{"formula": "Ga2 In1 N6 Sc3", "sg": "P2/m", "xc": "DFT (PBE)", "average electron effective mass [m_0]": 0.33}
{"formula": "Bi2 Te3", "sg": "R-3m", "expt.": "electron mass 0.58 m_e (tetradymite, density-of-states)", "xc": "revPBE+D3(BJ)", "average electron effective mass [m_0]": 0.10}
{"formula": "Mg1 O4 Si1 Zn1", "sg": "I212121", "xc": "DFT-LDA", "average electron effective mass [m_0]": 0.37}
{"formula": "S1 Sb2 Se1 Te1", "sg": "P2/m", "xc": "DFT-LDA", "average electron effective mass [m_0]": 0.11}